1. an O vacancy near the interface of SiO2 on the polar faces of 4H-SiC (model 3), 0.8 Å into the amorphous SiO2 from interface 1, the Si face, (0001), of 4H-SiC against SiO2: HISS (remark: one site in one model; a metastable level in HSE06; the same calculation in HSE06 missed its lab check) +2/+1 trap level above the valence band edge of 4H-SiC 0.92 eV